First-principles data

r2SCAN gives La2Zn2Al (Cmmm) a states at the Fermi level per eV per atom of its element (La 5d) of 1.45, a states at the Fermi level per eV per atom of its element (La 4f) of 0.14, a states at the Fermi level per eV per atom of its element (Zn 3d) of 0.016 and a states at the Fermi level per eV per atom of its element (Al 3p) of 0.62. r2SCAN shifted to the HSE06 gap predicts that paraelectric strontium bismuth tantalate (I4/mmm) has a refractive index at 589 nm (across c) of 2.33 and a refractive index at 589 nm (along c) of 2.27. Measurements on SrBi2Ta2O9 (Cmc21) find a refractive index of 2.25 (film, at 1064 nm). r2SCAN+rVV10 gives BaAg2SiTe3Se (Cm) a mean Bader charge (Ag) of 0.20 e, a mean Bader charge (Ba) of 1.45 e, a mean Bader charge (Si) of 1.31 e, a mean Bader charge (Te) of -0.69 e and a mean Bader charge (Se) of -1.09 e. r2SCAN gives La2CrPdAs2O2 (P-4m2) an electrons per atom (filled shells, O 2p) of 4.7 and a band centre from the Fermi level (filled shells, O 2p) of -4.08 eV. r2SCAN gives Mg2MnSc3S8 (C2/m) an electron mass (at 13° from the normal to the bc plane) of 0.34 m_e, an electron mass (at 13° from c) of 1.4 m_e and an electron mass (along b) of 2.7 m_e. r2SCAN predicts that BiTiBO5 (C2/c) has an energy above hull of 92 meV/atom, a cohesive energy of 5.82 eV/atom, a density of 6.68 g/cm³ and a formation energy with spin-orbit coupling of -2.336 eV/atom. r2SCAN gives Na3Tm2ScO6 (C2/m) a hole mass (along a) of 2.0 m_e, a hole mass (along b) of 2.0 m_e and a hole mass (normal to the ab plane) of 4.9 m_e. r2SCAN+rVV10 gives Fr5AgO2Se (P4/mmm) an energy above hull of 33 meV/atom, a density of 6.32 g/cm³ and a formation energy with spin-orbit coupling of -1.073 eV/atom. r2SCAN gives BaNi2In (Pmma) a colour CIELAB (L*) of 78, a colour CIELAB (a*) of 0.00, a colour CIELAB (b*) of 1 and a colour CIELAB (C*) of 1. r2SCAN+rVV10 gives RbMnNpS4 (P2_1/m) a magnetic moment of 1.00 μB per atom. r2SCAN predicts that K4P2O7 (potassium pyrophosphate) (P6_3/mmc) has a distance to the next valence band of 0.00 eV. r2SCAN predicts that Ti3V4Mo2 (C2/m) has a states at the Fermi level of 1.08 per eV per atom. r2SCAN+U predicts that SrYNiO4 (I4mm) has a plasma frequency of 2.05 eV, a rms Fermi velocity of 3.96 ×10⁵ m/s, a resistivity times mean free path of 48.6 ×10⁻¹⁶ Ω m², a lowest plasma frequency of 0.82 eV, a highest plasma frequency of 2.45 eV and a resistivity times mean free path along best axis of 34.6 ×10⁻¹⁶ Ω m². r2SCAN+U predicts that FeOF (iron oxyfluoride) (I4_1/a) has a largest spin moment within a sphere of 3.84 μB, a mean spin splitting in the top 1 eV of filled states of 0.065 eV, a mean spin splitting in the bottom 1 eV of empty states of 0.014 eV and a best other order less best altermagnet of 32 meV per magnetic atom. In the lab, FeOF (tetragonal, P42/mnm) shows an ordered moment of 4.8 μB (for Fe, neutron diffraction). r2SCAN predicts that YTiSn (P4/nmm) has a volume of 24.2 Å³ per atom. r2SCAN gives Ba3YZn4 (P4/mmm) a colour CIELAB (L*) of 78, a colour CIELAB (a*) of 5, a colour CIELAB (b*) of -5 and a colour CIELAB (C*) of 7. r2SCAN shifted to the HSE06 gap predicts that SrMg3SnN4 (I4_1/a) has a calculated onset above band gap of 0.03 eV, an onset of direct absorption at 10 per μm of 3.47 eV, a direct absorption at 589 nm of 0.00 per μm and an efficiency of an ideal solar cell 0.5 μm thick by direct absorption of 10.4 %. r2SCAN predicts that Ca3Au2Pb3 (P-62m) has a unscreened plasma energy of free electrons of 4.83 eV, a least unscreened plasma energy over polarisations of 3.74 eV, a lowest plasmon of 2.56 eV, a width of clear window above plasmon of 0.00 eV, a plasmonic quality −ε1/ε2 at 633 nm of 0.81 and a sunlight absorbed by an opaque piece of 30 %. r2SCAN gives ScAg6Al6 (Immm) a wavelength (dip in reflectance) of 520 nm and a reflectance (dip in reflectance) of 61 %. r2SCAN predicts that BaPd2Ga2 (P21/c) has a mean Bader charge (Ba) of 1.32 e, a mean Bader charge (Pd) of -0.82 e and a mean Bader charge (Ga) of 0.16 e. r2SCAN gives Y4Cu2S (C2/m) a log moment slope with log volume of 0.71 and a hydrostatic bulk modulus of 68.7 GPa. r2SCAN gives Sc3As2Te (P6_3/mmc) (remark: metallic, and in good metals electrons carry most of the heat) an electronic thermal conductivity by Wiedemann Franz at 300 K of 35 W/(m K), a bulk over shear modulus of 1.49, a longitudinal sound speed of 5.54 km/s, a transverse sound speed of 3.30 km/s, a mean sound speed of 3.65 km/s, a Debye temperature of 388 K and a minimum lattice thermal conductivity of 0.86 W/(m K). r2SCAN predicts that Sr2Os3B5 (C2) has a formation energy of -0.38 eV per atom. r2SCAN predicts that Ca2RhIrZn (Imm2) has a mean Bader basin volume (Ca) of 13.9 Å³, a mean Bader basin volume (Rh) of 26.1 Å³, a mean Bader basin volume (Ir) of 29.3 Å³ and a mean Bader basin volume (Zn) of 18.4 Å³.